First-principles data

PbF4 (I4/mmm), (001) surface by r²SCAN+rVV10 → ionization potential 11.22 eV
sodium zirconium selenide NaZrSe₂ (I4₁/amd) by r²SCAN, from the optical spectrum → ω_p,intra 3.37 eV
potassium barium vanadium arsenide KBa₃VAs₄ (P4̄3n) by DFT-r2SCAN → volumetric mass density 4.43 g/cc, formation energy with respect to competing phases 8 meV atom⁻¹, cohesion energy 3.64 eV/atom
SrBiFeTiO₆ (R3) by r²SCAN+U → maximum atomic magnetic moment μ_max 3.97 Bohr magnetons, μ_0M 0.00 T, energy by which FM order is favored over the best competing order -13 meV per magnetic atom
ordered CuGaSe₀.₅S₁.₅ (C2) by DFT-HSE06 → electron Fermi-surface complexity factor calculated with the HSE06 hybrid functional 0.9, minimum eigenvalue of the electron effective mass tensor at the HSE06 level 0.18 m₀, HSE06 electron effective mass along the heaviest direction 0.19 m₀, minimum vertical separation between the two lowest conduction bands near the CBM (HSE06) 1 eV, assured n-type complexity factor calculated with the HSE06 hybrid functional 0.9, assured HSE06 electron DOS effective mass 0.18 m₀
Hf₃NH₄ (R3̄m) by DFT-PBEsol → G 60 GPa, Young's modulus E 162 GPa
InO(OH) (Pmn21), wavelength: 248, thickness: 2000, diameter: 50, bias: 3, gap: HSE06, bands: semilocal by HSE06, with r²SCAN's spin-orbit correction → theoretical photodiode band gap 3.61 eV
zirconium germanide Zr₅Ge₃ (P6₃/mcm) by DFT-r2SCAN → enthalpy of formation -0.87 eV/atom
Li₂MgSc₄Ge₂Si₆O₂₄ (P1̄), temperature: 300 by DFT-HSE06 → phonon thermal conductivity in the direction of highest conductivity at room temperature from HSE06 Boltzmann transport calculations 7.47 W/(m K), average isotopically pure lattice thermal conductivity at room temperature (BTE, HSE06) 4.69 W/(m K), 4ph share of the total scattering rate of heat-carrying phonons at room temperature (HSE06 phonon BTE) 11.0 %, mean free path above which phonons carry half of the heat at room temperature (Boltzmann transport, HSE06) 29.0 nm, lattice contribution to the a-axis thermal conductivity at room temperature (HSE06 + BTE) 2.96 W/(m K), κ_ph,b (300 K, HSE06 BTE) 3.96 W/(m K)
iridium silicide Ir₃Si (I4/mcm) by DFT-r2SCAN → G 121 GPa, Young's modulus E 324 GPa
BaGaSi5 (Pnma) by a learned potential, on a structure that the potential relaxed and DFT didn't → MLIP-relaxed volume (no DFT relaxation) 20.40 Å3/atom, MLIP formation energy (MLIP-relaxed structure, no DFT relaxation) -0.195 eV/atom, ML-potential decomposition energy (negative if stable, structure relaxed by the potential and not by DFT) 28 meV atom⁻¹
Hf₂TaO₂N₃ (Cmcm) by r²SCAN, from the elastic constants → compressional wave speed in the polycrystal 6.00 km/s, v_t (polycrystal) 3.13 km/s, Debye temperature (T_D) derived from the elastic tensor 433 K
barium scandium iridium oxide Ba₂ScIrO₆ (Fm3̄m), (110) facet by DFT-r2SCAN → specific surface energy 1.40 J m⁻²
hafnium titanium tin boride Hf₃Ti₂SnB₈ (P6̄m2) by DFT-r2SCAN → G 188 GPa, Young's modulus E 436 GPa
As3Se2 (R-3m) by vdW-DF3-opt2 → theoretical electronic band gap 0.00 eV; vs measured: As3Se2 (amorphous): optical gap 1.85 eV (film, unimplanted, optical absorption)
CaGe₃Si₄ (P3̄m1) by DFT-r2SCAN → volume per atom 21.6 Å3/atom
LiTiO(PO4) (Pnma) by PBE0 → E_g^PBE0 5.88 eV
rutile-type VF₂ by DFT-HSE06 → theoretical E_g^dir 3.64 eV
CoRu2B (Pnma) by DFT-r2SCAN → bulk modulus B 275 GPa
titanium tantalum nitride Ti₄TaN₅ (I4/m) by DFT-r2SCAN → enthalpy of formation -1.79 eV/atom
scandium tungsten oxide Sc₆WO₁₂ (R3̄) by DFT-r2SCAN (remark: without LO-TO splitting) → maximum zone-center phonon frequency (no LO-TO splitting) 835 cm^-1
bismuth rhodium selenide BiRhSe (Pbca) by r²SCAN+rVV10 → G 59 GPa, Young's modulus E 152 GPa
silver nickel cobalt oxide AgNiCoO₄ (P2₁/m) by HSEsol → enthalpy of formation -0.90 eV/atom
tetragonal ZrOS (P4/nmm) by DFT-r2SCAN → volumetric mass density 5.60 g/cc, formation energy with respect to competing phases 29 meV atom⁻¹, cohesion energy 6.58 eV/atom; vs measured: ZrOS (cubic, P213): density 4.87 g/cm³
molybdenum carbide Mo₅C₂ (C2/c) by DFT-r2SCAN → enthalpy of formation -0.06 eV/atom
cubic perovskite SrNbO₃ (Pm3̄m), (100) facet by DFT-r2SCAN → work function φ 2.50 eV
calcium osmium platinum antimonide CaOs₃PtSb₁₂ (R3̄) by DFT-r2SCAN → enthalpy of formation -0.30 eV/atom
niobium telluride NbTe₅ (Cmcm) by r²SCAN, intrinsic part, bands filled at 300 K → collinear spin Hall conductivity from r2SCAN with spins parallel to the spin current 162 ħ/e S/cm, intrinsic spin Hall conductivity calculated with r²SCAN 190 ħ/e S/cm
silver copper tantalum telluride AgCu₂TaTe₄ (P4̄2m), (001) facet by r²SCAN+rVV10 (remark: may be polar) → specific surface energy 0.58 J m⁻²
mercury tungsten selenide HgW₂Se₄ (P3̄m1) by r²SCAN+rVV10 → G 26 GPa, Young's modulus E 66 GPa
ordered Cd₀.₅Zn₀.₅Sb₂ (P2₁/c) by r²SCAN+rVV10 → volumetric mass density 5.62 g/cc, formation energy with respect to competing phases 7 meV atom⁻¹, cohesion energy 2.41 eV/atom
Ba₇Cd₂Zn₄Hf₄O₂₁ (I4̄m2) by DFT-r2SCAN → enthalpy of formation -2.76 eV/atom